Simulation summary

| Compound | System | Method | Remark | Valence band maximum relative to the vacuum above (at X) [eV] | Conduction band edge at Y with respect to the vacuum level above the slab [eV] |
|---|---|---|---|---|---|
| NbOI$_{2}$-type NbOBr$_{2}$ monolayer | at -2% strain along the metal-oxygen chain axis with the other axis held, relaxed from a polar start | r²SCAN+rVV10 | not checked against measurements; it has no polar well | -6.004 | -4.957 |